Computed values

formula  case  theory  remark  result
amorphous HfO2 with 6.7 OH per nm²  reaction O-H* + HfCl4 → O-HfCl3* + HCl at a full inhibitor layer of butyltrihydroxysilane (bound by Si(nBu)(OH)3 + OH* → SiC4H11O3* + H2O; 4.2 per nm²), 1.19 nm² cell, gas at 10 Pa  transition-state theory on rev-vdW-DF2//r2SCAN+rVV10  not checked against measurements; an unconfirmed saddle; one patch of a glass that a learned potential made; other bonds change too; the reference layer relaxed to a lower form; with estimated vibrations  log10 of the net rate per site in s⁻¹ at 150 °C, ignoring competing reactions -10.8; log10 of the net rate per site in s⁻¹ at 250 °C, ignoring competing reactions -9.0; log10 of the net rate per site in s⁻¹ at 350 °C, ignoring competing reactions -7.7
clean (110) facet of W  reaction [C4H9S]* + Hf(MeCp)2Me2 → Me* + [C4H9S]Hf(MeCp)2Me (Hf(MeCp)2Me2 = dimethylbis(methylcyclopentadienyl)hafnium) at a full inhibitor layer of butanethiol (bound by BuSH → C4H9S* + ½ H2; 6.1 per nm²), less one molecule per cell,, 1.48 nm² slab cell, gas phase at 10 Pa  transition-state theory on optB88-vdW//r2SCAN+rVV10  not checked against measurements; from a constrained structure, not a true saddle; the final products' energy is unknown; the reference layer relaxed to a lower form; with estimated vibrations  log10 of the net rate per site in s⁻¹ at 150 °C, ignoring competing reactions -61.0; log10 of the net rate per site in s⁻¹ at 250 °C, ignoring competing reactions -49.9; log10 of the net rate per site in s⁻¹ at 350 °C, ignoring competing reactions -42.4
clean (0001) facet of Ru  reaction Ru(tmm)(CO)3 → Ru(tmm)(CO)2* + CO* (Ru(tmm)(CO)3 = tricarbonyl(trimethylenemethane)ruthenium) at a full inhibitor layer of pinacolborane (bound by HBpin → BC6H12O2* + ½ H2; 2.5 per nm²), less one molecule per cell,, 1.57 nm² slab cell, gas phase at 10 Pa  transition-state theory on optB88-vdW//r2SCAN+rVV10  not checked against measurements; from a constrained structure, not a true saddle; the product can fall back, so it assumes a further step that takes 1 s; with estimated vibrations  log10 of the net rate per site in s⁻¹ at 150 °C, ignoring competing reactions 2.7; log10 of the net rate per site in s⁻¹ at 250 °C, ignoring competing reactions 2.2; log10 of the net rate per site in s⁻¹ at 350 °C, ignoring competing reactions 1.8
clean (111) facet of Cu  reaction Ru(EtCp)(dmpd) → Ru(dmpd)* + EtCp* (Ru(EtCp)(dmpd) = (2,4-dimethylpentadienyl)(ethylcyclopentadienyl)ruthenium) at a full inhibitor layer of 3-hexyne (bound by hexyne → C6H9* + ½ H2; 2.7 per nm²), 1.48 nm² slab cell, gas phase at 10 Pa  transition-state theory on optB88-vdW//r2SCAN+rVV10  not checked against measurements; a surface atom is drawn up, over an unknown barrier; from a constrained structure, not a true saddle; the final products' energy is unknown; with estimated vibrations  log10 of the net rate per site in s⁻¹ at 150 °C, ignoring competing reactions -28.8; log10 of the net rate per site in s⁻¹ at 250 °C, ignoring competing reactions -23.6; log10 of the net rate per site in s⁻¹ at 350 °C, ignoring competing reactions -20.0
bare TiN(100)  reaction C5HF6O2* + H2 → Hhfac + H* at a full inhibitor layer of hexafluoroacetylacetone (enol) (bound by Hhfac → C5HO2F6* + ½ H2; 2.8 per nm²), 1.78 nm² cell, gas at 10 Pa  transition-state theory on optB88-vdW//r2SCAN+rVV10  r2SCAN+rVV10 missed its lab check on layers' densities and losses; a higher saddle may lie on the way; an unconfirmed saddle; an upper limit; its electronic state is in doubt; other bonds change too; the loss may only thin the layer  log10 of the net rate per site in s⁻¹ at 150 °C, ignoring competing reactions -24.0; log10 of the net rate per site in s⁻¹ at 250 °C, ignoring competing reactions -17.6; log10 of the net rate per site in s⁻¹ at 350 °C, ignoring competing reactions -13.3; log10 of the net rate per site in s⁻¹ at 450 °C, ignoring competing reactions -10.2
amorphous SiO2 surface with an OH density of 4.1 nm⁻²  reaction [C4H12NSi]* + RuCpEt(CO)2 → [C4H12NSi]Ru(C5H5)Et(CO)* + CO (RuCpEt(CO)2 = dicarbonyl(cyclopentadienyl)(ethyl)ruthenium) at a full inhibitor layer of bis(dimethylamino)dimethylsilane (bound by SiMe2(NMe2)2 + H* → SiC4H12N* + C2H7N; 2.1 per nm²), less one molecule per cell,, 1.45 nm² slab cell, gas phase at 10 Pa  transition-state theory on HSE06-D3(BJ)//r2SCAN+rVV10  not checked against measurements; an unconfirmed saddle; one patch of a glass that a learned potential made; the reference layer relaxed to a lower form; the slab has a lower form; with estimated vibrations  log10 of the net rate per site in s⁻¹ at 150 °C, ignoring competing reactions -23.2; log10 of the net rate per site in s⁻¹ at 250 °C, ignoring competing reactions -19.0; log10 of the net rate per site in s⁻¹ at 350 °C, ignoring competing reactions -16.1